Task: estimate the LDA result for ZrTiO4 (P-4m2) (at 2.5 GPa) (remark: doubtful).
Answer: hole conductivity effective mass (directional harmonic mean) 1.526 m0

Q: What does r²SCAN give for rhombohedral perovskite CsGeBr3?
A: The hole conductivity effective mass (directional harmonic mean) is 0.172 m0.

Task: estimate the PBE result for β-CsPbI3 (+2% biaxial strain in the (001) plane).
Answer: hole conductivity effective mass (directional harmonic mean) 0.229 m0, strain-induced change in total energy 3.172 meV atom⁻¹ and ⟨σ∥⟩ (tension positive) 0.493 GPa

Task: estimate the SCAN result for SnF4 (I4/mmm) (+1.6% biaxial strain in the (001) plane, other dimensions held).
Answer: hole conductivity effective mass (directional harmonic mean) 3.236 m0

Task: estimate the WC result for Pb2HfTiO6 (R3m).
Answer: hole conductivity effective mass (directional harmonic mean) 0.621 m0

Task: estimate the PBEsol result for LaYAl2O6 (P-3m1).
Answer: hole conductivity effective mass (directional harmonic mean) 1.681 m0

Q: What does LDA give for TiSiC2 (R3m)?
A: The hole conductivity effective mass (directional harmonic mean) is 1.378 m0.

Task: estimate the PBE result for monoclinic GaAlO3 (+2.4% biaxial strain in the (010) plane, other dimensions held) (remark: doubtful).
Answer: hole conductivity effective mass (directional harmonic mean) 5.138 m0

Q: What does LDA give for BaCaF2Cl2 (P4mm)?
A: The hole conductivity effective mass (directional harmonic mean) is 1.361 m0, the polycrystalline shear modulus in the Voigt-Reuss-Hill approximation is 26.52 GPa, the E_VRH is 69.75 GPa, the C11 is 98.19 GPa and the C12 is 37.33 GPa.

Q: What does PBE give for PbCdS2 (P3m1) (at 0.5 GPa)?
A: The hole conductivity effective mass (directional harmonic mean) is 0.783 m0.

Q: What does PBEsol give for InGaAl2N4 (Pm)?
A: The hole conductivity effective mass (directional harmonic mean) is 0.551 m0.

Task: estimate the r²SCAN result for CaZn3O4 (Amm2).
Answer: hole conductivity effective mass (directional harmonic mean) 0.824 m0

Task: estimate the r²SCAN result for PbFCl-type BaFI (-2.25% uniaxial strain along [110]) (remark: doubtful: it relaxed to a cell whose proportions differ from the given one's by over 8%).
Answer: hole conductivity effective mass (directional harmonic mean) 1.007 m0, strain-induced change in total energy 2.084 meV atom⁻¹ and uniaxial normal stress (compression negative) -0.989 GPa

Task: estimate the PBE result for Rb3GaP2 (C2/c) (on the lattice of K3GaP2).
Answer: hole conductivity effective mass (directional harmonic mean) 1.540 m0

Task: estimate the PBE result for half-Heusler YNiSb (remark: doubtful: the gap is so narrow that the bands may be inverted).
Answer: hole conductivity effective mass (directional harmonic mean) 0.240 m0

Q: What does r²SCAN give for Hf5S6Se4 (Cm) (-2% biaxial strain in the (001) plane)?
A: The hole conductivity effective mass (directional harmonic mean) is 0.296 m0.

Q: What does rev-vdW-DF2 give for WMoSTe3 (P3m1) (-1% uniaxial strain along [11-20])?
A: The hole conductivity effective mass (directional harmonic mean) is 1.194 m0, the strain-induced change in total energy is 1.160 meV atom⁻¹ and the uniaxial normal stress (compression negative) is -1.526 GPa.

Q: What does PBEsol give for LiInSe2 (R-3m) (remark: doubtful)?
A: The hole conductivity effective mass (directional harmonic mean) is 0.542 m0.

Task: estimate the optB88-vdW result for In2GaAlO6 (P-6m2) (+0.8% uniaxial strain along [0001]).
Answer: hole conductivity effective mass (directional harmonic mean) 1.868 m0

Task: estimate the PBEsol result for InGa2Al2P5 (R3m).
Answer: hole conductivity effective mass (directional harmonic mean) 0.304 m0

Task: estimate the mBJ result for tetragonal PbTiO3 (+2% biaxial strain in the (110) plane).
Answer: hole conductivity effective mass (directional harmonic mean) 0.620 m0

Q: What does r²SCAN give for Li2TaNbO6 (P4/mmm) (remark: doubtful)?
A: The hole conductivity effective mass (directional harmonic mean) is 1.652 m0.

Task: estimate the PBEsol result for zircon-type HfSiO4 (+1.2% uniaxial strain along [100]).
Answer: hole conductivity effective mass (directional harmonic mean) 2.224 m0

Q: What does PBE+D3 give for ZnTe (P6_3mc)?
A: The hole conductivity effective mass (directional harmonic mean) is 0.217 m0.
In the lab, ZnTe (zincblende, F-43m) shows a hole mass of 0.6 m_e.